TiI4/Ir(111), clean surface (adsorbed as the whole molecule, 0.98 per square nanometre) was studied in rev-vdW-DF2 (remark: partly dissociated, with a bond stretched by over 18%; at best metastable, as a reacted form is lower in r2SCAN+rVV10), where its shortest bond from adsorbate Ti to surface Ir equals 2.31 angstrom.